DFT results

At the r²SCAN level, monoclinic TlV2O6 (space group C2/m, #12) shows a (ρλ)_max (worst transport axis) of 332 ×10⁻¹⁶ Ω m².
According to HSE, monoclinic BaAg2F5 (space group C2/m, #12) has a largest absolute integrated magnetization in any Ag atomic sphere of 0.29 μ_B.
At the r2SCAN+U+rVV10 level, rhombohedral Na3Tl3CoBr8 (space group R-3m, #166) shows an average volume of sodium atoms by Bader partitioning of 9.6 Å3, an average volume of thallium atoms by Bader partitioning of 32.3 Å3, an average volume of cobalt atoms by Bader partitioning of 12.1 Å3 and an average volume of bromine atoms by Bader partitioning of 38.4 Å3.
At the r2SCAN+rVV10 level, monoclinic LiInCl4 (space group C2/m, #12) shows a CB effective mass mn* within the layers of 0.47 mₑ, an electron DOS effective mass of 0.52 mₑ, an effective density of states at the conduction band edge at 300 K of 9.5e+18 cm^-3, a CB1–CB2 separation of 2.78 eV, a hole effective mass of 3.1 mₑ and a hole eff. mass (in-plane) of 5.9 mₑ.